- Fr8Hg2As3P (space group Pm, No. 6): PET-MAD-S 1.6 (machine-learned potential) modulus of rigidity (Hill average) 6.43 GPa, modulus of elasticity (Hill average) 16.90 GPa, ω_max(Γ) of the simulation cell 336.3 1/cm, mixing energy relative to Fr4HgP2 and Fr4HgAs2 in the R-3m structure -1.344 meV per atom, νH 0.315, polycrystalline longitudinal sound velocity 1.973 km s⁻¹
- BaSi2 (barium silicide) (space group P6/mmm, No. 191): GGA-PBEsol DOS within ~0.2 eV of EF 0.580 states/eV per atom, mean Fermi speed 5.491 10⁵ m/s
- 6H-Ba4Ta2O9 (space group P63/m, No. 176), Y_{Ba} center (site 2 of 3), 1/8 substitution: HSE computed largest gap near EF 4.988 eV, computed E_LUMO − E_HOMO 0.000 eV
- In2TeSe (space group Cm, No. 8), 2D sheet, 2-layer: r²SCAN+D4 (remark: doubtful) ionization potential 5.40 eV
- AgNi5Te8 (space group I-4m2), neutral Ag-on-Ni antisite (4-fold site), 28-atom cell: LDA DOS within ~0.4 eV of EF 0.604 states/eV per atom
- GaAl5 (space group P-3m1), neutral Al-on-Ga antisite, 24-atom cell, Ga-rich: r²SCAN energy of formation -0.20 eV
- BaCa3Se4 (space group P63/mmc, No. 194): HSE computed largest gap near EF 2.765 eV, computed E_LUMO − E_HOMO 2.765 eV
- Co4Cu3 (space group R-3m), (11-20) surface, 3.7 Å film: r²SCAN mean nearest-neighbour distance 2.344 angstrom, slab thickness between the outermost nuclei 2.453 angstrom, shortest interatomic distance 2.196 angstrom